DFT results

DFT-HSE06 predicts that BaBiS2F (P4/nmm) has a calculated smallest direct gap of 1.345 eV and a hole effective mass (harmonic mean over directions) of 0.265 m_e.

r2SCAN+rVV10 predicts that Sn substituting for Co in D019 WCo3 (P63/mmc) (1 in 18) has a DOS near EF (about ±0.4 eV) of 0.641 states/eV per atom, a near-EF spin polarization of 8.94 %, a total spin moment per cell of 9.004 μ_B and a maximum local spin moment of 1.077 μ_B.

HSE12s predicts that a neutral gold vacancy (site 4 of 5) in triclinic In6Au5Sb4 (P1, #1) (supercell of 30 atoms) has a DOS near EF (about ±0.4 eV) of 0.337 states/eV per atom.

HISS+SOC predicts that cubic AlZnIr2(110) (Fm-3m, #225) (6.3 Å slab) (remark: doubtful) has a DOS near EF (about ±0.2 eV) of 0.340 states/eV per atom.

r2SCAN+rVV10 gives a zirconium substitutional on indium (4-fold site) in monoclinic ordered In1.5Al0.5Se3 (Cm, #8) (1/12 substitution) (remark: doubtful: it includes the strain energy of another functional's geometry) an energy of substitution of -2.08 eV.

DFT-HSE06 gives monoclinic SnSrS2(100) (P2_1/m, #11) (4.2 Å slab) a mean nearest-neighbour (NN) spacing of 2.698 Å, a height difference between the highest and lowest nuclei in the film of 2.169 Å and a shortest interatomic distance of 2.655 Å.

r2SCAN+rVV10 predicts that a cobalt substitutional on magnesium in tetragonal Ta2MgO6 (P4_2/mnm, #136) (1/4 substitution) has an energy of substitution of 3.97 eV.

DFT-r2SCAN predicts that a neutral Ac interstitial in NaAcTe2 (R-3m) (28-atom cell) (remark: doubtful) has a total spin moment per cell of 0.464 μ_B and a maximum local spin moment of 0.032 μ_B.

DFT-HSE06 predicts that orthorhombic Al4CuPdY2(010) (Amm2, #38) (6.4 Å slab) has a DOS near EF (about ±0.2 eV) of 0.594 states/eV per atom.

r2SCAN+SOC predicts that a neutral gallium vacancy (site 1 of 3) in tetragonal Ga4Zn3PtSr2 (P-4m2, #115) (supercell of 30 atoms) has a DOS near EF (about ±0.4 eV) of 0.416 states/eV per atom.

DFT-r2SCAN predicts that orthorhombic NiCoSi(001) (Pnma, #62) (14.0 Å slab) has a DOS near EF (about ±0.2 eV) of 0.836 states/eV per atom.

DFT-r2SCAN predicts that orthorhombic NiBaSi(001) (Cmce, #64) (11.3 Å slab) has a surface energy σ of 1.18 J/m^2.

DFT-HSE06 gives a neutral titanium vacancy (site 2 of 3) in monoclinic In2Ti5 (C2/m, #12) (supercell of 28 atoms) a DOS near EF (about ±0.4 eV) of 0.719 states/eV per atom.

DFT-r2SCAN predicts that a neutral copper interstitial in trigonal MnLaSbO6 (P312, #149) (27-atom supercell, elemental reference states) (remark: doubtful: it includes the strain energy of another functional's geometry) has a defect formation energy of 2.14 eV.

DFT-r2SCAN predicts that a neutral native tin interstitial in orthorhombic SnGa2ZnSr (Imm2, #44) (supercell of 25 atoms) has a max. displacement of host atoms of 0.605 Å.

r2SCAN+D3(BJ) gives a two-dimensional crystal of monoclinic ZrHf2S4Se2 (Cm, #8) (thickness of 2 layers) an energy of cleavage of 0.35 J/m^2.

As measured, In2O3 (Ia-3) has a band gap of 2.93 eV (bixbyite). DFT (LDA) predicts that cubic In2O3 has a calculated max. energy gap near EF of 1.012 eV and a calculated HOMO-LUMO energy gap ΔEHL of 1.012 eV.

AM05 predicts that a neutral Al-on-As antisite (site 4 of 7) in Al8As7Sb (Cm) (32-atom cell) (remark: doubtful: the moment doesn't fit the electron count, so bands are partly filled on this k-mesh) has a total spin moment per cell of 1 μ_B and a maximum local spin moment of 0.263 μ_B.

DFT-PBEsol gives a selenium substitutional on carbon (site 2 of 2) in monoclinic Hf8C3N2 (C2/m, #12) (1/6 substitution) an energy of substitution of 2.57 eV.

r2SCAN+rVV10 gives tetragonal Ti2As(001) (I4/mmm, #139) (21.1 Å slab) a work function Φ of 3.21 eV.

DFT-r2SCAN gives a neutral La interstitial in La4BiAsSe2 (P2/m) (32-atom cell) a DOS near EF (about ±0.4 eV) of 0.471 states/eV per atom.

mBJ gives MgZnC2N4 (P2/m) a hole effective mass (harmonic mean over directions) of 1.160 m_e.

HSEsol gives tetragonal Cu8Ti (I4/mmm, #139) a DOS near EF (about ±0.2 eV) of 0.488 states/eV per atom.

DFT-HSE06 gives a neutral hydrogen interstitial in rhombohedral Nb3N2 (R-3c, #167) (40-atom simulation cell, Nb-rich chemical potentials) (remark: doubtful: it includes the strain energy of another functional's geometry) a defect formation energy of 0.11 eV.

TM predicts that monoclinic LaSrBaO3 (C2/c, #15) has a DOS near EF (about ±0.4 eV) of 0.268 states/eV per atom.

GAM gives a titanium substitutional on tantalum in orthorhombic TaO2F (Imma, #74) (1/8 substitution) a total spin moment per cell of 1 μ_B and a maximum local spin moment of 0.180 μ_B.

MACE-MPA-0 (machine-learned potential) gives cubic Ni16RhIr3W4 (P-43m, #215) a GH of 140.2 GPa, an aggregate Young's modulus Y (VRH) of 366.1 GPa, a maximum phonon frequency at Γ (simulation cell) of 401.6 cm^-1, an excess enthalpy over a mechanical mixture of F-43m WRhNi4 and F-43m WIrNi4 of 0.065 meV atom⁻¹, a VRH Poisson's ratio of 0.305 and a longitudinal sound speed in the polycrystalline material of 6.078 km/s.

BLYP gives a neutral tin vacancy (site 1 of 3) in trigonal Sn6CuAu3Ni2 (P-3m1, #164) (supercell of 36 atoms) a DOS near EF (about ±0.4 eV) of 0.428 states/eV per atom.

DFT-r2SCAN gives the (001) surface of Sr3Si2As4 (C2/c) (9.3 Å film) an ionization energy of 4.27 eV.

DFT-PBEsol gives the (11-20) surface of Pd3Ge4 (R-3m) (5.9 Å film) a DOS near EF (about ±0.2 eV) of 0.415 states/eV per atom.

DFT-r2SCAN predicts that a potassium substitutional on lanthanum in cubic AgLaMg2 (F-43m, #216) (1/8 substitution) has a DOS near EF (about ±0.4 eV) of 0.615 states/eV per atom.

DFT-PBEsol predicts that an antimony substitutional on tellurium (4-fold site) in monoclinic K2Te5 (C2/m, #12) (1/20 substitution) has a calculated HOMO-LUMO energy gap ΔEHL of 0.000 eV and a calculated max. energy gap near EF of 0.203 eV.